Calculated properties

According to one-shot HSE06 on r2SCAN+rVV10 orbitals and geometries, a rhombohedral HfO2 (111) slab model (space group R3, No. 146, 5 cation layers, no substrate) (indexed on a 5.1 × 5.1 × 5.1 Å cell, in-plane lattice relaxed, with areas as cut, bare, faces named by its polarization as cut) (remark: not checked against measurements; the film left that phase as it relaxed, and what it became depends on the search) has a surface excess energy per unit area relative to the parent crystal, averaged over both sides of 0.851 J m⁻² and an energy with respect to the bulk monoclinic (P21/c) phase of 444.9 meV per cation.
At the PBEsol on r2SCAN+rVV10 geometries level, an unsupported 7-cation-layer Hf0.5Zr0.5O2 (112) slab cleaved from the tetragonal P42/nmc phase (clean slab, Hf and Zr on alternating planes, indexed to a 3.6 × 3.6 × 5.2 Å bulk cell) (remark: not checked against measurements; the film left that phase as it relaxed, and what it became depends on the search) shows a surface excess energy per unit area relative to the parent crystal, averaged over both sides of 1.541 J m⁻², an energy with respect to the bulk monoclinic (P21/c) phase of 610.5 meV per cation and an absolute value of the vacuum-level discontinuity across the film of 0.01 eV.
At the PBEsol on r2SCAN+rVV10 geometries level, a free-standing cubic (P-43m) ZrO2(111) slab with 5 cation layers (45 Å² surface cell, 1 HF added to each of the top and bottom faces) (remark: not checked against measurements; the film left that phase as it relaxed, and what it became depends on the search) shows a surface excess energy per unit area relative to the parent crystal and gaseous HF at 0 K, averaged over both sides of 0.335 J m⁻² and an energy above the monoclinic bulk (space group P21/c), with HF referenced to the free molecule at 0 K of 194.4 meV per cation.
According to r2SCAN+rVV10, the 4-cation-layer α-Al2O3(10-10) slab (corundum, R-3c) in vacuum (indexed with a = 4.8 Å, b = 4.8 Å, c = 13.0 Å, no adsorbates) (remark: not checked against measurements; the film left that phase as it relaxed, and what it became depends on the search) has a surface excess energy per unit area relative to the parent crystal, averaged over both sides of 2.010 J m⁻², an energy relative to the bulk α (corundum, R-3c) phase of 965.3 meV per cation and an absolute value of the vacuum-level discontinuity across the film of 0.00 eV.